| formula | case | functional | remark | result |
|---|---|---|---|---|
| amorphous InGaZnO4 (cooled at 270 K/ps) | O atom (neighbours Ga at 1.84 Å (which has 4 O), Zn at 2.01 Å (4 O), Zn at 2.08 Å (4 O), Zn at 2.10 Å (4 O); 2.9 Å from the defect) at interstitial H (charge -1; as H on metal; nearest metals Zn at 1.6 Å, In at 1.9 Å, Zn at 2.9 Å, In at 3.1 Å and Ga at 3.2 Å) | HSE06 ΔSCF on r2SCAN geometries | not checked against measurements; a learned potential made the glass; usually not the lowest form at this charge; without the cell's charged background, about 0.2 eV higher per unit of positive charge | core-level O 1s binding-energy shift (relative to its element's mean in the defect-free film) 0.29 eV |
| amorphous SiO2 with 4.1 OH per nm² | tricarbonyl(cycloheptatriene)molybdenum adsorbed on a full inhibitor layer of butylphosphonic acid (bound by BuPO3H2 + OH* → PC4H10O3* + H2O; 3.4 per nm²), 1.45 nm² cell | r2SCAN+rVV10 | not checked against measurements; one patch of a glass that a learned potential made; the slab has a lower form | molecular adsorption energy (negative if bound) -0.76 eV |
| substrate-free 1L 2H-MoS2 with one Cr adatom | - | rev-vdW-DF2 | not checked against measurements | formation energy when neutral (from bcc Cr) 2.93 eV |
| gaseous HfPh(OMe)3 | name: trimethoxo(phenyl)hafnium | binary-encounter-Bethe (BEB) theory on Hartree-Fock orbitals with an ωB97M-V threshold | not checked against measurements; Hartree-Fock's electronic state may differ from DFT's | total electron-impact ionization cross section at 10 eV 0.619 Å²; total electron-impact ionization cross section at 12 eV 1.63 Å²; total electron-impact ionization cross section at 15 eV 4.37 Å²; total electron-impact ionization cross section at 20 eV 10.1 Å²; total electron-impact ionization cross section at 30 eV 19.2 Å²; total electron-impact ionization cross section at 50 eV 27.1 Å² |
| gaseous SeOCl⁻ | triplet, anion of: chlorooxoselenium | ωB97X-D3(BJ) | a ground state's spin is unsure | harmonic wavenumber (mode 1 of 4 in ascending order) 63 cm-1; harmonic wavenumber (mode 2 of 4 in ascending order) 66 cm-1; harmonic wavenumber (mode 3 of 4 in ascending order) 146 cm-1; harmonic wavenumber (mode 4 of 4 in ascending order) 920 cm-1 |
| ionizing collision of an electron with a free GeBrI2 molecule producing GeI2 + Br⁺ + 2e | - | B2GP-PLYP-D3(BJ)//ωB97X-D3(BJ) | not checked against measurements | thermochemical threshold energy at 0 K 13.35 eV |
| IrCl(ads) on IrAl(110) with Al/Ir termination | - | r2SCAN+rVV10//rev-vdW-DF2 | the same calculation in rev-vdW-DF2 missed its lab check | formation energy (against Ir(s), HCl(g) and H2(g)) 0.11 eV |
| Ga-Zn-O in the amorphous phase (Ga:Zn at. ratio 5:1) | Ga atom (neighbours O at 1.83, 1.93 and 2.05 Å; nearest metal Ga at 3.18 Å; 1.82 Å from the defect) with the most spin in its sphere at an O vacancy (charge +1; the missing O was bonded to 3 Ga; nearest metals Ga at 1.8 Å, Ga at 2.1 Å, Ga at 2.6 Å, Ga at 3.1 Å and Ga at 3.1 Å) | HSE06 on r2SCAN geometries | not checked against measurements; a learned potential made the glass; this method's Ga and In couplings were 30 to 70% too small in two measured radicals; the isotropic part lacks core polarization; this form is never the stable one in HSE06 | isotropic ⁶⁹Ga hyperfine coupling 4409 MHz; principal ⁶⁹Ga hyperfine value (smallest in size) 4335 MHz; principal ⁶⁹Ga hyperfine value (middle in size) 4336 MHz; principal ⁶⁹Ga hyperfine value (largest in size) 4557 MHz |
| the reaction Ti(N(CH3)2)2Cl2* + AlCl2* → Ti(N(CH3)2)2Cl* + AlCl3* on Al-terminated Al3Ti(110) | - | optB88-vdW//rev-vdW-DF2 | the same calculation in rev-vdW-DF2 missed its lab check | activation barrier from the separately adsorbed reactants 0.44 eV |
| interstitial hydrogen in amorphous gallium zinc oxide (Ga:Zn = 1:2) | charge +1, as a hydroxyl whose O is bonded to Ga at 1.89 Å, Zn at 2.03 Å, with the next O 1.72 Å from H | r2SCAN meta-GGA | a learned potential made the glass; this method's wavenumbers just missed their lab check | harmonic O-H stretch wavenumber 3055 cm-1; O-H bond length 0.999 Å; Bader charge of H 0.62 e |
| gaseous GaMe(iBu) | name: isobutyl(methyl)gallium | ωB97X-D3(BJ) | - | zero-point energy 4.260 eV |
| Si40O40N18C10H14 model of amorphous SiOCN with 11 at.% hydrogen | reaction Si-C + H2 → Si-H + H-C of one molecule with one Si-C bond, at one 1.93 Å bond picked as typical, with the attacked Si bonded to 1 O, 1 N and 2 C, and the leaving C to 4 Si at angles of 102°, 107° and 113° to the bond | r2SCAN on r2SCAN+rVV10 geometries | the same calculation in r2SCAN+rVV10 missed its lab check on reaction energies; the glass is a bond-switching model | reaction energy (from the free gas and the empty glass, negative if favourable) 1.23 eV |
| the gas-phase dissociation VCl3(SH)⁺ → VCl2(SH) + Cl⁺ | - | ωB97M-V//ωB97X-D3(BJ) | not checked against measurements; unsure, as CCSD(T) disagrees | dissociation energy at 0 K 6.71 eV |
| first transition state in the aqueous cleavage of the Si-O bond of SiH2(OH)-OSiH3 (a cluster model of hydrogen silsesquioxane) by acid hydrolysis with H3O⁺ | 3 further explicit waters, etchant at 1 mol/L, associative path; at this point: Si-O forms and H transfer | ωB97M-V/SMD//B3LYP-D4 | - | Si-O Wiberg bond order (bond to the leaving group) 0.46; intrinsic atomic orbital charge on the central Si 1.33 e; intrinsic atomic orbital charge on the leaving O -0.89 e; Si-O Wiberg bond order (forming bond) 0.37 |
| gas-phase reaction Ti(CH2Ph)(NMe2)3 → Ti(NMe2)3 + CH2Ph | - | a collision-limit estimate on r2SCAN-D4//PBE0-D3(BJ) | not checked against measurements | log10 of an upper bound on the high-pressure rate constant in s⁻¹ (200 °C) -5.8; log10 of an upper bound on the high-pressure rate constant in s⁻¹ (300 °C) -1.3; log10 of an upper bound on the high-pressure rate constant in s⁻¹ (400 °C) 1.9 |
| baddeleyite-type HfO2 | Cd substitutional on Hf | r2SCAN with HSE06 band edges + a polaron self-interaction correction | a charge may not be stable | zero phonon line (electron capture at charge -1) 4.38 eV; relaxation energy (electron capture at charge -1) 0.98 eV; mean phonon energy (electron capture at charge -1) 50 meV; lower bound on the Huang Rhys factor (electron capture at charge -1) 19.6; classical barrier to nonradiative capture (electron capture at charge -1) 2.95 eV; emission width at 300 K (electron capture at charge -1) 0.60 eV |